Calculations on an H atom (neighbours Ga at 1.55 Å (which has 3 O), Ga at 2.17 Å (4 O); nearest O at 2.42 and 2.63 Å) at an O vacancy with one H 3.4 Å away (charge +1; as H on metal; the missing O was bonded to 2 Ga and 1 Zn; the metals nearest to the vacant site are Ga at 1.7 Å, Ga at 2.0 Å, Zn at 2.1 Å, Ga at 3.3 Å and Zn at 3.4 Å) in amorphous Ga-Zn mixed oxide with a molar Ga-to-Zn ratio of 2:1 with HSE06 on r2SCAN geometries (remark: such values missed their lab check, which had only other elements; a learned potential made the glass) yield a ²H quadrupolar coupling constant (C_Q) of 0.074 MHz and an electric field gradient asymmetry parameter of 0.17. With ωB97M-V//ωB97X-D3(BJ), we obtain for the reactant complex of the gas-phase protolysis TaH3Cp2 + HCl → TaH3CpCl + CpH (singlet) (remark: not checked against measurements) an enthalpy relative to the separated reactants at 298 K of -28.0 kJ/mol. Calculations on an O atom (bonded to H and C; donating an H bond to O) of intact adsorbed EtCOOH on hydroxylated monoclinic ZrO2 (-111) facet with 4.5 μ-OH groups per nm² (coverage 0.75 per nm²) with PBEsol ΔSCF on r2SCAN+rVV10 geometries (remark: not checked against measurements; at best metastable, as a reacted form is lower; a bond of the surface opens) yield a core-level O 1s binding-energy shift (relative to O bonded to H and C in gaseous EtCOOH) of -2.52 eV. Calculations on a Cl atom (bonded to Ga, and to Ni of the surface) of intact adsorbed GaCl3 on bare NiSi(010), in the setting Pnma, whose b is the shortest axis (coverage 0.89 per nm²) with r2SCAN+rVV10 (remark: the thin slab distorts; the surface is metastable, as it has a lower form; partly dissociated, with a bond stretched by over 18%; at best metastable, as a reacted form is lower) yield a bond distance R(Cl–Ga) of 2.30 Å, a length of the Cl-Ni bond to the substrate of 2.34 Å and a vertical distance above the highest heavy atom of the adsorbate-free surface of 2.3 Å. Calculations on Al diffusion along the (11-21)[1-100] symmetric tilt grain boundary in hcp Ru with DFT-PBEsol (remark: the same calculation in r2SCAN missed its lab check) yield a segregation energy relative to the most stable site in bulk Ru (negative = favourable) of -0.60 eV. Calculations on reacted SiH3(NiPr2) (split into C6H16NSi (on Ga and O) and H (on Ga)) on pristine (010) facet of β-phase Ga2O3 (coverage 0.73 per nm²) with r2SCAN on r2SCAN+rVV10 geometries (remark: the surface is metastable, as it has a lower form; other products may be lower) yield a vacuum-level shift upon adsorption (vs. the adsorbate-free surface) of -1.01 eV. With r2SCAN+rVV10, we obtain for the reaction MeOH → OMe* + H* (dissociative adsorption) on bare Ge(100), with buckled dimers (p(2×2)) (1.28 nm² cell) (remark: not checked against measurements) an adsorption energy before reaction, E(adsorbed) − E(separated) of -0.89 eV, a product energy referenced to the separated reactants of -1.28 eV and an E_rxn at the most stable site found (product vs. separated reactants) of -1.46 eV. Calculations on F_O in amorphous In-Ga-Zn-O (In:Ga:Zn = 1:2:1) (at an O site originally bonded to Ga at 1.82 Å, Ga at 1.90 Å, In at 2.20 Å) with HSE06 (relaxed in HSE06) (remark: a learned potential made the glass; not checked against measurements; one site in one model) yield a Fermi level, counted upwards from the conduction band minimum, at which the ion takes two electrons and parts into a neutral O vacancy and a distant ion (charge +1) of 0.39 eV. Calculations on the short-circuited V/PbZr0.5Ti0.5O3/V heterostructure (tetragonal P4mm film, all layers (001)-oriented) (16 cation planes thick, ending in (Zr,Ti)O2 below and PbO above, ordered alloy, bcc V strained to fit the film, single domain, polarized toward the top interface) with PBEsol on r2SCAN+rVV10 geometries (remark: the same calculation in HSE06 missed its lab check; the electrode is strained by up to 5.3%; a band edge is near the Fermi level in r2SCAN+rVV10, so carriers may spill into the film) yield an n-type Schottky barrier with polarisation pointing away from the interface of 0.05 eV, an EC − EF at the interface that the polarisation points towards of 0.49 eV, a p-type SBH (polarization away from the interface) of 2.34 eV and a hole SBH at the interface on the head side of the polarization vector of 1.90 eV. Calculations on a Ga atom (bonded to 4 O; to 5 O without the defect; 2.29 Å from the defect) at an O vacancy (charge 0; the missing O was bonded to 1 In and 3 Ga; nearest metals Ga at 1.6 Å, Ga at 1.7 Å, Ga at 2.3 Å, In at 2.7 Å and Ga at 3.2 Å) in amorphous In-Ga oxide (In:Ga = 1:2) with HSE06 on r2SCAN geometries (remark: such values missed their lab check; a learned potential made the glass) yield a C_Q (e²qQ/h) of ⁷¹Ga of 32.3 MHz. With DFT-HSE06, we obtain for a V_O filled by one H in amorphous In-Nb-O, In:Nb = 5:1 (remark: a learned potential made the glass; not checked against measurements; the RPA puts such levels lower in energy; single trapped electrons weren't searched, and may be lower in hybrids; some of its traps are shallow in r2SCAN, and may ionise in a larger cell) a standard deviation over sites of the Fermi level at which charge states +1 and -1 have equal formation energy of 0.28 eV and a transition energy E(+1/-1), standard deviation over sites, after any downhill jump in each charge state of 0.24 eV. Calculations on CH2C(CH2)NH2 on η2-CuAl(001) with mixed Al/Cu termination (cell axes ordered b < c < a) with optB88-vdW//rev-vdW-DF2 (remark: the same calculation in rev-vdW-DF2 missed its lab check) yield an E_form (ref. CH4(g), NH3(g), H2(g)) of 1.63 eV. With B2GP-PLYP-D3(BJ)//ωB97X-D3(BJ), we obtain for the gas-phase ion-pair formation e⁻ + S(NEt2)2 → S(NEt2)⁻ + NEt2⁺ (rearranged) + e⁻ (remark: not checked against measurements) a 0 K thermochemical threshold energy of 5.81 eV. With DFT-r2SCAN, we obtain for an O atom (bonded to 2 In and 1 Ga; 3.66 Å from the defect) at an O vacancy holding one H (charge -1; as H on metal; the missing O was bonded to 4 In; nearest metals In at 2.0 Å, In at 2.5 Å, In at 2.5 Å, Ga at 2.7 Å and In at 3.2 Å) in amorphous mixed oxide of indium, gallium and zinc in the atomic proportions 10:1:1 (remark: such values missed their lab check; a learned potential made the glass; it may ionize in a larger cell; metals trap two of the electrons, and in HSE06 such forms are almost never as stable as charge +1; includes a lasting rearrangement of the glass) a C_Q (e²qQ/h) of ¹⁷O of 4.54 MHz and an electric field gradient asymmetry parameter of 0.71. Calculations on NO adsorbed on α-cristobalite SiO2(101) with 4.9 Si-CH3 per nm² (coverage 0.61 per nm², intact) with r2SCAN+rVV10 (remark: at best metastable, as a reacted form is lower in r2SCAN+rVV10) yield a net atoms-in-molecules (Bader) charge on the adsorbate of -0.01 e, a vacuum level shift ΔE_vac due to adsorption of 0.00 eV and an adsorbate magnetic moment, Hirshfeld spin analysis, magnitude of 0.97 μ_B. With HISS, we obtain for a regular Si-Si bond near the SiO2/Si0.75Ge0.25(001) interface with Si0.75Ge0.25 strained to Si (1.6 Å into the Si0.75Ge0.25 from interface 1, total charge 0, reaction: Si-Si + H2S → Si-SH + H-Si) (remark: one path at one site in one model; an end point may not be fully relaxed; more than one step, with one saddle converged; the products have a lower arrangement; not checked against measurements) a back-reaction barrier, Eb,rev of 1.16 eV. Calculations on HCOOH adsorbed on bare bixbyite-structured In2O3(111) (coverage 0.56 per nm², reacted: split into CHO2 (on In) and H (on O), 1 O-H bond opened) with ωB97M-V//r2SCAN+rVV10 (remark: other products may be lower) yield a reactive adsorption energy from the gas (negative if exothermic) of -2.79 eV. With r2SCAN with half a core hole, we obtain for an O atom (of a hydroxyl; neighbours Ga at 2.00 Å (which has 4 O), In at 2.28 Å (5 O), Zn at 2.37 Å (5 O); H at 0.974 Å; 0.97 Å from the defect) at interstitial H (charge +1; as a hydroxyl; nearest metals Ga at 2.4 Å, Zn at 2.8 Å, In at 2.8 Å, In at 3.4 Å and In at 3.5 Å) in amorphous In-Ga-Zn oxide (In:Ga:Zn = 2:3:1) (remark: such values missed their lab check; a learned potential made the glass) a chemical shift of the O K absorption edge onset vs. the same atom with the defect absent of 2.48 eV and a centre-of-gravity shift of the O K-edge absorption spectrum with respect to the same atom in the defect-free cell of 1.08 eV. Calculations on the reaction AlI3* → AlI2* + I* on Al-terminated θ-CuAl2(001) precovered with 2.2 dmap per nm² (1.83 nm² cell, dmap: 1-dimethylamino-2-propoxide) with rev-vdW-DF2 (remark: this method missed its lab check on clean surfaces' barriers; the surface itself rearranges) yield an ETS − EIS, with the adsorbed reactant as initial state of 0.14 eV. With ωB97X-D3(BJ), we obtain for the gas-phase protolysis SiH(N(CH3)2)3 + CH3OH → SiH(N(CH3)2)2(OCH3) + HN(CH3)2 a Si–N bond distance (reacting bond, first reactant) of 1.72 Å, a BO_Mayer(Si–N) of the reacting bond in reactant 1 of 1.14, a Hirshfeld atomic charge on silicon in reactant 1 of 0.41 e, a reacting H-O bond distance in reactant 2 of 0.96 Å and a Mayer bond order of the second reactant's reacting hydrogen–oxygen bond of 0.98. With r2SCAN on r2SCAN+rVV10 geometries, we obtain for a Ta atom (in Cl4Ta; bonded to 4 Cl, and to O and F of the surface) of reacted TaCl5 (split into Cl4Ta (on F, O and Zn) and Cl (on Zn)) on fluorinated wurtzite ZnO(10-10), with 11.9 F per nm² (coverage 0.75 per nm²) (remark: the surface is metastable, as it has a lower form; other products may be lower) a ground-state Bader charge of Ta of 2.70 e. Calculations on an O atom (bonded to 4 Zn; 3.15 Å from the defect) at interstitial H (charge -1; as a hydroxyl; nearest metals Zn at 2.4 Å, Zn at 2.4 Å, Zn at 2.4 Å, Zn at 2.7 Å and Ga at 2.9 Å) in amorphous Ga-Zn oxide (Ga:Zn = 1:2) with LAK on r2SCAN geometries (remark: such values missed their lab check; a learned potential made the glass; it may ionize in a larger cell; metals trap two of the electrons, and in HSE06 such forms are almost never as stable as charge +1; includes a lasting rearrangement of the glass) yield a C_Q (e²qQ/h) of ¹⁷O of -2.87 MHz. With harmonic transition-state theory on r2SCAN+rVV10//rev-vdW-DF2, we obtain for Cl loss from Si2Cl6* to give SiCl2SiCl3* and Cl* on the Si-terminated (110) facet of Mo3Si already carrying 14.8 F adatoms per nm² (1.35 nm² cell) (remark: the same calculation in rev-vdW-DF2 missed its lab check on clean surfaces' barriers; the layer has a lower arrangement that the search missed; the surface itself rearranges; counts from the reactant's rearranged layer; the top may be too high, as its layer is in a higher form than the reactant's; may include a further rebuilding of the surface; a lower path may have been missed; may be too fast, as any rise to the separated fragments isn't counted) a log10(reaction probability per collision from the gas) at 300 °C, site blocking by the layer ignored of -21.9. Calculations on [Au(C2H8N2)(OH)(H2O)]²⁺ in aqueous solution (square planar, singlet, ligand bound by 2 amine N; ligand, in any protonation state: ethylenediamine) with ωB97M-V/SMD//B3LYP-D4 with no outer waters yield an ε_HOMO of -11.152 eV, a lowest unoccupied molecular orbital (LUMO) energy (state may be diffuse) of -1.373 eV, a continuum-model energy of solvation of -941.7 kJ/mol and a dipole moment relative to the centre of mass of 9.19 D. Calculations on OH⁻ attack on a SiF3-OSi(OH)3 cluster representing SiO2 with Si–O bond rupture in aqueous medium (1 further explicit water, etchant at 1 mol/L, an alternative to the lowest path found, associative path) with LC-ωPBE-D3(BJ)/SMD//B3LYP-D4 (remark: this method missed its lab check; with so few waters the barrier may be far off) yield a ΔG‡ at 25 °C (maximum rise in G from the reactants or any prior minimum) of 93.2 kJ/mol. Calculations on sphalerite-type ZnO with Ge occupying 4.17% of the cation sublattice and compensating vacancies occupying 4.17% of it (stress-free, one quasi-random Zn44Ge2O48 cell) with DFT-PBEsol (remark: not checked against measurements) yield a lattice parameter a of 4.547 Å. Calculations on Sb on Mo's site in amorphous Mo2C (mean over sites) with RPBE on r2SCAN geometries (remark: not checked against measurements; a learned potential made the glass; only 2 sites gave a value; sites were chosen for an easy hop of the host's atom) yield a jump barrier into an adjacent molybdenum vacancy of 0.58 eV. With harmonic transition-state theory on optB88-vdW//rev-vdW-DF2, we obtain for the reaction Ti(CH3CH(CH3)O)* → Ti* + CH3CH(CH3)O* on Si/Ti-terminated C54-TiSi2(131) (axes a < b < c) (remark: the same calculation in rev-vdW-DF2 missed its lab check on barriers) a log10 of the forward rate coefficient in s⁻¹ at 200 °C of 5.8, a log10 of the forward rate coefficient in s⁻¹ at 300 °C of 7.1, a log10 of the forward rate coefficient in s⁻¹ at 400 °C of 7.9 and a log10 kb (s⁻¹ per site, unit coverages) at 300 °C of 12.1. With r2SCAN with HSE06 band edges, we obtain for Br on O's site in HfZrO4 (P21) (an ordered alloy, on the 2a site with 2 Zr + 1 Hf + 1 O neighbours at a mean 2.21 Å, with the pure elements as reservoirs) (remark: not converged with the cell's size; not checked against measurements) a formation energy ΔEf with the Fermi level at the center of the bandgap of 5.96 eV and a preferred defect charge q with the electron chemical potential at mid-gap of 1 e. With DFT-r2SCAN, we obtain for Nb_Re at the (0001) I2 stacking fault in Re (#194) (remark: not checked against measurements) an E_seg at the site nearest the fault plane, negative for binding of -0.485 eV. Calculations on the recoil ejection of S from the surface of clean Cu(111) surface after addition of 4.6 S/nm² (kick along the outward normal to the S atom, which has 3 S-Cu bonds to the surface and is outermost, 0.66 nm² cell at 0 K) with r2SCAN molecular dynamics (remark: this method missed its lab check on differences between elements' cohesive energies; may be off, as the trajectory didn't conserve energy well; from the kinematics of one elastic head-on hit from behind, so not a sputtering threshold) yield an E_min for He ions to deliver the threshold recoil of 12.2 eV, an E_min for Ne ions to deliver the threshold recoil of 5.07 eV, an E_min for Ar ions to deliver the threshold recoil of 4.87 eV, an E_min for Kr ions to deliver the threshold recoil of 6.01 eV, an E_min for Xe ions to deliver the threshold recoil of 7.62 eV and a minimum electron kinetic energy needed to reach the recoil threshold of 66.0 keV. Calculations on the aqueous cleavage of the Si-Ge bond of Si(GeH3)3-GeH3 (a cluster model of SiGe) by OH⁻ with N(CH3)4⁺ (3 further explicit waters, etchant at 1 mol/L, its parts already together, associative path) with B3LYP-D4/C-PCM (remark: this method missed its lab check; ωB97M-V's barriers for Ge and SiGe are far above those from measured etch rates) yield a ΔG at 25 °C from the lower to the upper of the two points defining the ωB97M-V barrier of 61.7 kJ/mol.